First-principles data

Task: estimate the PET-OMat-S (machine-learned potential) result for MgZn2WN4 [I-42m].
Answer: lowest q = 0 optical phonon frequency ν_opt (minus sign if imaginary) 148.8 1/cm

Task: estimate the PBEsol result for Ag8In(001) [I4/mmm] (8.3 Å film).
Answer: surface formation energy 1.09 J/m²